monoclinic CuNiF4 (space group No. 14) / HSE / sizes of the largest moments within atomic spheres (Ni): 1.75 μB / sizes of the largest moments within atomic spheres (Cu): 0.82 μB
triclinic Na6Zn(SO4)4·2H2O (space group No. 2) / r²SCAN / elastic constant (C45): 3.8 GPa / elastic constant (C46): 4.7 GPa / elastic constant (C56): 3.0 GPa
orthorhombic Ba4Pd3Pt (space group No. 25) / r²SCAN / interband ε2 (3 eV): 12 / interband ε2 (5 eV): 4.3
monoclinic Sc6Sb2AsSe3 (space group No. 12) / r²SCAN / field gradient Vzz (Sb): -0.94 ×10²¹ V/m² / field gradient's asymmetry (Sb): 0.15 / quadrupole coupling size (Sb): 12.3 MHz / highest NQR line (Sb): 3.68 MHz / field gradient Vzz (As): -1.14 ×10²¹ V/m² / field gradient's asymmetry (As): 0.65
La2NiZn7 (space group P-4m2) / r²SCAN / reflectance (450 nm): 58 % / reflectance (550 nm): 57 % / reflectance (633 nm): 60 % / reflectance (650 nm): 61 %
orthorhombic BaCuInS3 (space group No. 63) / r²SCAN / quadrupole coupling size (Cu): 10.1 MHz / highest NQR line (Cu): 5.30 MHz / field gradient Vzz (In): 3.48 ×10²¹ V/m² / field gradient's asymmetry (In): 0.83 / quadrupole coupling size (In): 65.0 MHz / highest NQR line (In): 10.2 MHz
Sc5Re24 (space group I-43m) / r²SCAN / unscreened plasma energy of free electrons: 1.66 eV / sunlight absorbed by an opaque piece: 40 % / daylight through a 10 nm film: 12 % / mean interband ε2 from 800 to 2500 nm: 48
triclinic H2Te2S4 (space group No. 1) / r2SCAN+rVV10 shifted to the HSE06 gap / refractive index at 589 nm (at 19° from c): 2.68 / refractive index at 589 nm (at 27° from a): 3.48 / refractive index at 589 nm (at 27° from b): 3.72
trigonal K3Li2HgF9 (space group No. 164) / r²SCAN / volume: 14 Å³/atom
tetragonal Tl4PuO5 (space group No. 87) / r²SCAN / volume: 19 Å³/atom
cubic AgZn4Al (space group No. 216) / r²SCAN / electrons per atom (filled shells, Ag 4d): 9.8 / band centre from the Fermi level (filled shells, Ag 4d): -5.46 eV / electrons per atom (filled shells, Zn 3d): 10 / band centre from the Fermi level (filled shells, Zn 3d): -8.35 eV / electrons per atom (filled shells, Al 3p): 3.2 / band centre from the Fermi level (filled shells, Al 3p): -4.11 eV
monoclinic Ca5N2Se2 (space group No. 12) / r²SCAN / electron mass (at 10° from c): 0.26 m_e / electron mass (along b): 0.43 m_e / electron mass (at 10° from the normal to the bc plane): 0.50 m_e